compound, space group, functional, Voigt–Reuss–Hill shear modulus [GPa], Hill-averaged Young's modulus [GPa], Poisson's ratio (Voigt–Reuss–Hill average), longitudinal acoustic velocity (polycrystalline average) [km s⁻¹], transverse acoustic velocity v_T in polycrystalline form [km s⁻¹], Θ_D (elastic) [K]
BeHg5Te6, Cm, PBEsol, 16.01, 42.82, 0.338, 2.914, 1.443, 151.9